Calculated properties

compound  symmetry  method  density of electronic states at εF [per eV per atom]
ZnZr2Sc3  No. 123  DFT (r2SCAN)  0.83
AuGe2S2  No. 12  r²SCAN+rVV10  0.28
RhTi2Se6  C2/m  r²SCAN+rVV10  0.24
NbAsSe5  No. 11  r²SCAN+rVV10  0.28
Pt2InSb  P-6m2  DFT (r2SCAN)  0.36
Cu3Hf  No. 59  DFT (r2SCAN)  0.49
FeMn2Ge  No. 123  DFT (r2SCAN)  0.59
Pd2Mg3Ba  No. 63  DFT (r2SCAN)  0.57
InNi5BaP2  No. 123  DFT (r2SCAN)  0.59
Y7S8  Fm-3m  DFT (r2SCAN)  0.32
Ga5Ag4Mg2  No. 71  DFT (r2SCAN)  0.33
GaRh12B6  No. 204  DFT (r2SCAN)  0.66
Ni7MgSb2  No. 139  DFT (r2SCAN)  0.73
ZnCr4C2As  No. 187  DFT (r2SCAN)  0.35
NpPaCs2Se4  No. 10  r²SCAN+rVV10  0.34
Ti4Pd5Ag  P4/mmm  DFT (r2SCAN)  0.83